Computed values

formula; symmetry; system; functional; remark; magnetic moment [μB per atom]
Pd7Fe; Fm-3m; -; HSE06; -; 0.74
LaNiO4; P-1; +2% uniaxial strain along [001], other dimensions held; HISS; -; 0.17
CuBeF4; P2_1/c; -; WC; -; 0.17
PdTiAs; P-62m; -; MS-PBEl; -; 0.22
PbMnY; P6_3/mmc; -; HSE06; -; 1.54
MnSrCs2I6; Fm-3m; -; TASK; -; 0.50
1T-VSe2; P-3m1; +1.6% biaxial strain in the (0001) plane; MN15-L; -; 0.34
BiVTe; Pmn2_1; -; LDA; not the ground state; 0.62
V3GaO8; Cm; -; PBEsol; -; 0.17
FeSc3O; Pm-3m; -; WC; -; 0.26
B19 TiAu; Pmma; +1.5% biaxial strain in the (001) plane, other dimensions held; LDA; -; 0.24
NiCrBaAs2; I-4m2; (100) plane strained biaxially by +3.6%; PBEsol; -; 0.40